Task: estimate the DFT-r2SCAN result for Mo2BSn (P6_3/mmc).
Answer: DOS within ~0.2 eV of E_F 0.600 states/eV per atom